When a (001)-oriented NbSi₆Ta₂ surface (C222) (19.8-Å-thick slab) is calculated with PBEsol, the WF is 4.15 eV.

We ran PBE on CoFe₃ (R3̄m) and found that its DOS near EF (about ±0.4 eV) is 0.715 states/eV per atom, its electron spin polarization in an energy window around EF is -10.01 % and its largest local spin magnetic moment μ_spin is 2.500 μB.